Computed values

According to DFT (PBEsol), cristobalite-type PNO in #24 has a lowest Γ-point phonon frequency excluding acoustic modes (imaginary reported as negative) of 214.9 1/cm, a κ_l,avg (300 K) of 47.23 W m-1 K-1 and a directionally averaged lattice thermal conductivity at 300 K without isotope scattering of 47.28 W m-1 K-1.
At the rVV10 level, HgO in P3221 (+1.5% biaxial strain in the (11-20) plane) shows a lowest Γ-point phonon frequency excluding acoustic modes (imaginary reported as negative) of 35.25 1/cm.